Computed values

[PBEsol ΔSCF on r2SCAN+rVV10 geometries] Ru(0001) with one hcp-bound O atom per four top-layer Ru atoms (2×2 periodicity), surface Ru atom (bonded to 9 Ru, and to 2 C of the adsorbate; 1.1 Å below the adsorbate-free surface's top heavy atom; one of 2 alike) beside reacted PhSH (split into C6H5S (on O and Ru) and H (on Ru)), coverage 0.99 per nm² (remark: its lab check passed, but had no case like this; other products may be lower): core-level Ru 3d5/2 binding energy (from the Fermi level, calibrated to one measured line) = 279.67 eV, core-level Ru 3d5/2 binding-energy shift (relative to the substrate's own line) = -0.33 eV
[PBEsol ΔSCF on r2SCAN+rVV10 geometries] bare RuAl(110), surface Ru atom (bonded to H, 6 Al and 4 Ru, and to C and N of the adsorbate; 0.2 Å above the adsorbate-free surface's top heavy atom) beside reacted Ta(NMe2)5 (split into C8H24N4Ta (on Al and Ru), C2H5N (on Al and Ru) and H (on Ru)), coverage 1.00 per nm² (remark: its lab check passed, but had no case like this; its calibration, in a metal, may not carry over; other products may be lower): core-level Ru 3d5/2 binding energy (from the Fermi level, calibrated to one measured line) = 279.55 eV